{"formula": "Nb2Ru4Zn3", "sg": "P-3m1", "xc": "DFT (r2SCAN)", "L* (CIELAB colour)": 82, "CIELAB a*": 2, "b* coordinate in CIELAB colour space": -2, "colour coordinate C* (CIELAB)": 3}
{"formula": "monoclinic ZrCu2Al4", "sg": "P21/m", "xc": "DFT (r2SCAN)", "L* (CIELAB colour)": 79, "CIELAB a*": 0.00, "b* coordinate in CIELAB colour space": -2, "colour coordinate C* (CIELAB)": 2}
{"formula": "tetragonal ordered HgTe0.75S0.25", "sg": "P-4m2", "xc": "r2SCAN+rVV10", "L* (CIELAB colour)": 66, "CIELAB a*": 2, "b* coordinate in CIELAB colour space": 3, "colour coordinate C* (CIELAB)": 4}
{"formula": "orthorhombic Ca3Cu2Au9", "sg": "Immm", "xc": "DFT (r2SCAN)", "L* (CIELAB colour)": 80, "CIELAB a*": 1, "b* coordinate in CIELAB colour space": 5, "colour coordinate C* (CIELAB)": 5}
{"formula": "tetragonal BaAg2GaSn", "sg": "P4/nmm", "xc": "DFT (r2SCAN)", "L* (CIELAB colour)": 82, "CIELAB a*": 2, "b* coordinate in CIELAB colour space": 6, "colour coordinate C* (CIELAB)": 7}
{"formula": "tetragonal La5PdIn4", "sg": "P4/mmm", "xc": "DFT (r2SCAN)", "L* (CIELAB colour)": 81, "CIELAB a*": -3, "b* coordinate in CIELAB colour space": 4, "colour coordinate C* (CIELAB)": 5}
{"formula": "orthorhombic La3Zn4Si4", "sg": "Immm", "xc": "DFT (r2SCAN)", "L* (CIELAB colour)": 76, "CIELAB a*": 0.00, "b* coordinate in CIELAB colour space": -1, "colour coordinate C* (CIELAB)": 1}
{"formula": "rhombohedral BaPt2Al", "sg": "R-3m", "xc": "DFT (r2SCAN)", "L* (CIELAB colour)": 78, "CIELAB a*": 4, "b* coordinate in CIELAB colour space": 4, "colour coordinate C* (CIELAB)": 6}
{"formula": "monoclinic Sr2Al2Ge2P", "sg": "C2/m", "xc": "DFT (r2SCAN)", "L* (CIELAB colour)": 70, "CIELAB a*": 2, "b* coordinate in CIELAB colour space": -4, "colour coordinate C* (CIELAB)": 5}
{"formula": "trigonal SrLaPt2Ga2", "sg": "P-3m1", "xc": "DFT (r2SCAN)", "L* (CIELAB colour)": 76, "CIELAB a*": 0.00, "b* coordinate in CIELAB colour space": 14, "colour coordinate C* (CIELAB)": 14}
{"formula": "tetragonal Sc3MgPd4", "sg": "I4/mmm", "xc": "DFT (r2SCAN)", "L* (CIELAB colour)": 70, "CIELAB a*": 9, "b* coordinate in CIELAB colour space": 10, "colour coordinate C* (CIELAB)": 13}
{"formula": "monoclinic Y6PtSe3S2", "sg": "C2/m", "xc": "DFT (r2SCAN)", "L* (CIELAB colour)": 67, "CIELAB a*": 5, "b* coordinate in CIELAB colour space": 27, "colour coordinate C* (CIELAB)": 27}
{"formula": "V16SiC4", "sg": "C2/m", "xc": "DFT (r2SCAN)", "L* (CIELAB colour)": 80, "CIELAB a*": 1, "b* coordinate in CIELAB colour space": 1, "colour coordinate C* (CIELAB)": 1}
{"formula": "Sr3Ga2Ge2", "sg": "C2/m", "xc": "DFT (r2SCAN)", "L* (CIELAB colour)": 70, "CIELAB a*": -2, "b* coordinate in CIELAB colour space": -3, "colour coordinate C* (CIELAB)": 3}
{"formula": "tetragonal MoCoRu2", "sg": "P4/mmm", "xc": "DFT (r2SCAN)", "L* (CIELAB colour)": 87, "CIELAB a*": 0.00, "b* coordinate in CIELAB colour space": 1, "colour coordinate C* (CIELAB)": 1}
{"formula": "tetragonal Ni5AlTe2", "sg": "I4/mmm", "xc": "r2SCAN+rVV10", "L* (CIELAB colour)": 82, "CIELAB a*": 0.00, "b* coordinate in CIELAB colour space": 3, "colour coordinate C* (CIELAB)": 3}
{"formula": "tetragonal ordered Zr2Ga2.5Al0.5", "sg": "P4/m", "xc": "DFT (r2SCAN)", "L* (CIELAB colour)": 77, "CIELAB a*": -1, "b* coordinate in CIELAB colour space": 1, "colour coordinate C* (CIELAB)": 2}
{"formula": "TiMnCo2Rh2Al2", "sg": "P-4m2", "xc": "DFT (r2SCAN)", "L* (CIELAB colour)": 78, "CIELAB a*": -1, "b* coordinate in CIELAB colour space": -2, "colour coordinate C* (CIELAB)": 2}
{"formula": "Sr3Mg2Ga9", "sg": "Immm", "xc": "DFT (r2SCAN)", "L* (CIELAB colour)": 82, "CIELAB a*": 0.00, "b* coordinate in CIELAB colour space": -3, "colour coordinate C* (CIELAB)": 3}
{"formula": "orthorhombic In5Bi", "sg": "Cmmm", "xc": "DFT (r2SCAN)", "L* (CIELAB colour)": 93, "CIELAB a*": -1, "b* coordinate in CIELAB colour space": -1, "colour coordinate C* (CIELAB)": 1}
{"formula": "Sc4As3Se", "sg": "Cmmm", "xc": "DFT (r2SCAN)", "L* (CIELAB colour)": 67, "CIELAB a*": -1, "b* coordinate in CIELAB colour space": -3, "colour coordinate C* (CIELAB)": 4}
{"formula": "tetragonal Sc5Mg2", "sg": "I4/mmm", "xc": "DFT (r2SCAN)", "L* (CIELAB colour)": 80, "CIELAB a*": -3, "b* coordinate in CIELAB colour space": 8, "colour coordinate C* (CIELAB)": 8}
{"formula": "orthorhombic Pd5AuBi2", "sg": "Pmma", "xc": "DFT (r2SCAN)", "L* (CIELAB colour)": 78, "CIELAB a*": 1, "b* coordinate in CIELAB colour space": -1, "colour coordinate C* (CIELAB)": 2}
{"formula": "Pd3Bi2Sb", "sg": "Cmcm", "xc": "DFT (r2SCAN)", "L* (CIELAB colour)": 86, "CIELAB a*": 2, "b* coordinate in CIELAB colour space": 9, "colour coordinate C* (CIELAB)": 9}
{"formula": "monoclinic LaY2Ni4Ga2", "sg": "C2/m", "xc": "DFT (r2SCAN)", "L* (CIELAB colour)": 79, "CIELAB a*": 1, "b* coordinate in CIELAB colour space": 3, "colour coordinate C* (CIELAB)": 3}
{"formula": "monoclinic Ca3Ni2Zn4", "sg": "C2/m", "xc": "DFT (r2SCAN)", "L* (CIELAB colour)": 83, "CIELAB a*": 0.00, "b* coordinate in CIELAB colour space": 4, "colour coordinate C* (CIELAB)": 4}
{"formula": "monoclinic Ti2Mo2C3", "sg": "C2/m", "xc": "DFT (r2SCAN)", "L* (CIELAB colour)": 77, "CIELAB a*": 0.00, "b* coordinate in CIELAB colour space": 4, "colour coordinate C* (CIELAB)": 4}
{"formula": "monoclinic ordered ScHf0.5Zr0.5P2", "sg": "P2/m", "xc": "DFT (r2SCAN)", "L* (CIELAB colour)": 65, "CIELAB a*": -1, "b* coordinate in CIELAB colour space": -7, "colour coordinate C* (CIELAB)": 7}
{"formula": "orthorhombic TiTaNi", "sg": "Fmmm", "xc": "DFT (r2SCAN)", "L* (CIELAB colour)": 82, "CIELAB a*": 2, "b* coordinate in CIELAB colour space": 5, "colour coordinate C* (CIELAB)": 6}
{"formula": "monoclinic Ca2Mg3Pt2", "sg": "C2/m", "xc": "DFT (r2SCAN)", "L* (CIELAB colour)": 86, "CIELAB a*": -2, "b* coordinate in CIELAB colour space": 18, "colour coordinate C* (CIELAB)": 18}
{"formula": "monoclinic Y2Ir2Sn", "sg": "C2/c", "xc": "DFT (r2SCAN)", "L* (CIELAB colour)": 74, "CIELAB a*": 1, "b* coordinate in CIELAB colour space": 1, "colour coordinate C* (CIELAB)": 2}
{"formula": "rhombohedral Ba2ScTiS6", "sg": "R-3m", "xc": "DFT (r2SCAN)", "L* (CIELAB colour)": 57, "CIELAB a*": 5, "b* coordinate in CIELAB colour space": 5, "colour coordinate C* (CIELAB)": 7}